First-principles data

At the HSE06-D3(BJ)//r²SCAN+rVV10 level, the reaction Mo(cht)(CO)2* + H2 → Mo(cht)(CO)(H2)* + CO on amorphous Si3N4 with 4.3 NH2 and 4.3 NH per nm², carrying the product of Mo(cht)(CO)3 → Mo(cht)(CO)2* + CO (1.16 nm² cell) (remark: not checked against measurements; its edge-sharing tetrahedra may be unusually reactive; one patch of a glass that a learned potential made; the slab has a lower form) shows an ETS − EIS, with the adsorbed state as initial state (IS) of 2.02 eV, an apparent activation energy relative to the separated reactants of 1.93 eV, an energy change of reaction from isolated reactants to adsorbed products of 1.14 eV, a ΔEr for non-interacting reactants going to non-interacting products of 1.33 eV and a desorption energy E_des of the gas-phase product of 0.19 eV. According to r²SCAN+rVV10, the reaction Si-O + HF → Si-F + H-O of one molecule with one Si-O bond in Si2N2O (amorphous) (in the transition state, for a 1.64 Å bond chosen as representative, where the Si under attack is bound to 1 O and 3 N and the departing O to 2 Si at 114° to the bond) (remark: a learned potential made the glass; the attacked bond doesn't fully break) has an imaginary vibrational frequency with the remaining glass atoms frozen of 430 cm^-1, a leaving-group distance d(Si–O_lg) at the attacked Si of 1.82 Å, a distance of the molecule's fluorine atom from the attacked silicon atom of 1.91 Å, a distance between the attacking molecule's fluorine and the transferring hydrogen of 1.37 Å and an O(leaving)–H(transferred) distance of 1.06 Å. At the r²SCAN molecular dynamics level, one impact of a neutral 5 eV H atom on a-SiO2 surface at a free OH coverage of 1.4 per nm² (incident along the normal, aimed at a point 0.1 Å from the highest Si atom, on a line that passes 1.28 Å from O at the top and 1.96 Å from H 0.1 Å above the top, slab at 0 K, depths below the host's highest atom, negative above it) (remark: one trajectory, not a mean; a learned potential made the glass) shows an Ek(slab) after 0.3 fs of 0.00 eV, an Ek(slab) after 2.3 fs of 0.00 eV, an Ek(slab) after 4.4 fs of 0.00 eV, an Ek(slab) after 6.6 fs of 0.02 eV, an Ek(slab) after 9.4 fs of 0.20 eV and an Ek(slab) after 10.3 fs of 0.33 eV. According to r²SCAN with semicore states, an O atom (bonded to 1 In, 1 Ga and 1 Zn at 1.80 to 2.02 Å) in InGaZnO4 in a low-density amorphous state at 4.75 g/cm³ (defect-free quenched configuration #5) (remark: such values missed their lab check; a learned potential made the glass) has an electric quadrupole coupling constant C_Q of the O-17 nucleus of 4.59 MHz.